Simulation summary

## CuAu-I ordered In₀.₅Ga₀.₅As, hafnium diffusing interstitially, an ordered alloy, path: the lowest for long-range travel within one plane, charge +2
PBEsol results
remark: not checked against measurements
activation barrier for hopping: 0.94 eV

## P substituting for one Al atom at a depth of 2.2 Å in Al/Ir-terminated IrAl(110)
rev-vdW-DF2 results
remark: this method missed its lab check on pure metals
formation energy of substitutional P at the Al site relative to PH₃(g) − 3/2 H₂(g) and Al(s): 1.65 eV
segregation energy relative to the equivalent site 4.4 Å below the surface (negative if this site is favored): -0.79 eV

## reaction CN* → C* + N* on Al/Ni-terminated NiAl(110) precovered with 10.7 O per nm², 0.94 nm² surface supercell
optB88-vdW//rev-vdW-DF2 results
remark: the same calculation in rev-vdW-DF2 missed its lab check on clean surfaces' barriers; the surface itself rearranges
intrinsic activation energy of the surface step, from the adsorbed reactant: 1.85 eV
reverse Ea relative to isolated adsorbed products: 2.05 eV
ETS(covered) − ETS(clean), both relative to the gas phase: 0.23 eV

## low-k organosilicate glass (SiCOH) with a 2:3 CH3:Si ratio (Si₂₇C₁₈O₄₅H₅₄ supercell), reaction Si-CH3 + HCl → Si-Cl + CH4 of one molecule with one Si-CH3 bond, product state for one representative 1.85 Å Si–C bond, attacked Si initially coordinated by 3 O and 1 C, leaving C by 3 H and 1 Si at 108°, 112° and 113° to that bond
r2SCAN+rVV10 results
remark: the glass is a bond-switching model
separation between the Si under attack and the incoming molecule's Cl: 2.04 Å

## the reaction Ir(CH3C(O)CC(CH3)O)(acac)2* → Ir(acac)2* + CH3C(O)CC(CH3)O* on Ir(111), acac: acetylacetonate
rev-vdW-DF2 results
remark: this method missed its lab check
intrinsic activation energy of the surface step, from the adsorbed reactant: 0.66 eV

## bilayer of MoSSe (S-Mo-Se from the bottom) in AbA AcA stacking, stacking written from the bottom layer up, anion sites capitalized
r2SCAN+rVV10 results
remark: not checked against measurements
total energy referenced to the AbA BaB-stacked structure: 70.40 meV per unit cell
d_int (distance between the layers' facing atomic planes): 3.761 Å
Δφ (electrostatic potential in vacuum, above minus below): 1427.9 mV

## In-Ga-Zn-O in the amorphous phase, cation composition In:Ga:Zn = 4:2:3
HSE06 results
remark: a learned potential made the glass
In contribution to the valence band maximum: 2 %
Ga contribution to the valence band maximum: 1 %
Zn contribution to the valence band maximum: 9 %
O contribution to the valence band maximum: 88 %

## reaction C₆F₁₂O(g) → CF₃CFC(O)CF(CF₃)₂(g) + F(g), parent molecule: perfluoro(2-methyl-3-pentanone)
ωB97M-V//ωB97X-D3(BJ) results
remark: not checked against measurements
bond dissociation energy at 0 K: 4.53 eV

## cubic copper (Cu) in Fm3̄m, freestanding 1.07-nm-thick (100)-oriented thin film, 6-atomic-layer film with current flowing along [011] at 300 K
RPBE on rescaled r2SCAN geometries results
remark: not checked against measurements
Sharvin conductance per unit width: 15.6 G₀/nm
ballistic conductance per unit cross-sectional area: 1.10 ×10¹⁵ S/m²
ballistic G/A as a fraction of the bulk value: 0.981
fraction of bulk conductivity at the same constant scattering time: 0.870

## triclinic ordered GeSe₀.₇₅S₀.₂₅ in P1̄, point defect Hf_Ge, ordered alloy, Wyckoff position 2i, coordination 1 S + 2 Se, d_avg = 2.53 Å, Δμ = 0 relative to the pure elements
rev-vdW-DF2 with HSE06 band edges results
remark: a lower state may be missing; not checked against measurements
defect formation enthalpy with the Fermi energy at midgap: -0.84 eV
ground-state defect charge for EF − EV = Eg/2: 2 e

## clean Si(001)-2×1, band of the bend of SiH bonded to three Si (2 modes per cell) at the reacting site after the step Ge2H6(g) → Ge2H5* + H* (at neighbouring atoms of two dimers in one row (bare Si and bare Si)), 2.4 nm² cell
rev-vdW-DF2 results
remark: not checked against measurements; the product may have lower forms
IR band intensity per simulation cell (electric field along the surface normal): 0.1 km/mol

## amorphous HfO₂ with 6.7 OH/nm², reaction [C2H5O]* + HfCp(NMe2)3 → NMe2* + [C2H5O]Hf(C5H5)(NMe2)2 (HfCp(NMe2)3 = (cyclopentadienyl)tris(dimethylamido)hafnium) at a full inhibitor layer of ethanol (bound by EtOH + OH* → C2H5O* + H2O; 5.9 per nm²), in-plane cell area 1.19 nm², pressure of the gas 10 Pa
transition-state theory on optB88-vdW//r2SCAN+rVV10 results
remark: not checked against measurements; a higher saddle may lie on the way; from a constrained structure, not a true saddle; in the adsorbed product the ligand only bridges to the surface; one patch of a glass that a learned potential made; the constraint may raise the top; with estimated vibrations
lg(r_net / s⁻¹) per site, competing pathways excluded, T = 150 °C: -33.9
lg(r_net / s⁻¹) per site, competing pathways excluded, T = 250 °C: -28.8
lg(r_net / s⁻¹) per site, competing pathways excluded, T = 350 °C: -25.3

## reaction of the H₂PO₄⁻ anion with Al(OH)₂(H₂O)–OAl(OH)₂(H₂O) (model compound for Al₂O₃) that cleaves the Al–O linkage in water, with 3 extra explicit water molecules and 1 M etchant, route where the new group first attaches to the metal
LC-ωPBE-D3(BJ)/SMD//B3LYP-D4 results
remark: this method missed its lab check; includes the metal's uptake of water; the metal may hold too few waters; forms with a further bridge, which can be much lower, were left out
free energy of the pre-reaction complex with respect to the isolated reactants at 25 °C: -18.4 kJ mol⁻¹
Gibbs free energy of the first transition state (Al-O bond formation) relative to the separated reactants at 25 °C: -3.9 kJ mol⁻¹
Gibbs free energy of the intermediate (bond intact, new non-water ligand on the metal) relative to the separated reactants at 25 °C: -49.5 kJ mol⁻¹
ΔG of TS2 vs. separated reactants (Al–O cleavage, 25 °C): -8.8 kJ mol⁻¹
free energy of the product complex with respect to the isolated reactants at 25 °C: -34.6 kJ mol⁻¹

## gaseous Zr(NMe2)⁺, triplet, rearranged, cation of: (dimethylamido)zirconium
ωB97X-D3(BJ) results
Zr-N internuclear distance: 1.918 Å

## amorphous InGaZnO₄ cooled from the melt at 3 K/ps, Ga atom (bonded to 4 O; 3.87 Å from the defect) at an O vacancy (charge 0; the missing O was bonded to 2 In, 1 Ga and 1 Zn; nearest metals Zn at 1.5 Å, In at 1.9 Å, Ga at 2.1 Å, In at 3.0 Å and Ga at 3.6 Å)
HSE06 on r2SCAN geometries results
remark: such values missed their lab check; a learned potential made the glass; includes a lasting rearrangement of the glass
⁷¹Ga quadrupole coupling C_Q (eQV_zz/h): 32.3 MHz

## gas-phase insertion reaction of SiCl₂ with MoF₆ giving Mo(SiCl₂F)F₅
transition-state theory with Eckart tunneling on PW6B95-D3(BJ)//ωB97X-D3(BJ) results
remark: the same calculation in ωB97M-V missed its lab check on rates; may be far slower at low pressure
decadic logarithm of the reaction rate constant in cm³ per molecule per second at 100 °C in the high-pressure limit: -18.4
decadic logarithm of the reaction rate constant in cm³ per molecule per second at 200 °C in the high-pressure limit: -17.5
decadic logarithm of the reaction rate constant in cm³ per molecule per second at 300 °C in the high-pressure limit: -16.9
decadic logarithm of the reaction rate constant in cm³ per molecule per second at 400 °C in the high-pressure limit: -16.5